Sc3B5As7P (space group Pm) by PET-OMat-S (machine-learned potential) -> ΔE_f -0.20 eV per atom